| Compound | Space group | Functional | Result |
|---|---|---|---|
| pilsenite (Bi4Te3) | - | DFT (r2SCAN) | ΔE_f -0.19 eV/atom |
| MgZn4S3Se2 | R3m | OFR2 | calculated lowest direct band-gap energy E_dir 1.762 eV |
| Hf4AuC2S | P-6m2 | MACE-MPA-0 (machine-learned potential) | bulk modulus 164 GPa |
| NbNi | Cmcm | HISS+SOC | average DOS within approximately ±0.2 eV of the Fermi level 0.730 states/eV per atom; Fermi velocity averaged over the Fermi surface 3.360 10⁵ m/s |